DFT results

compound  case  method  elevation of Al relative to its starting height at an elapsed time of 33.95 fs [Å]  elevation of Al relative to its starting height at an elapsed time of 40.93 fs [Å]  elevation of Al relative to its starting height at an elapsed time of 48.95 fs [Å]  elevation of Al relative to its starting height at an elapsed time of 57.21 fs [Å]  elevation of Al relative to its starting height at an elapsed time of 68.11 fs [Å]  elevation of Al relative to its starting height at an elapsed time of 81.44 fs [Å]
AlN(10-10) slab whose top Al atoms each carry one OH and whose top N atoms each carry one H  recoil ejection of Al from the surface, single trajectory, Al bonded to 4 N atoms of the slab and 3.09 Å lower than the highest atom, given 24.74 eV of kinetic energy along the outward normal, 0.93 nm² supercell, T = 0 K  r2SCAN molecular dynamics  3.51  4.01  4.54  5.01  5.53  6.03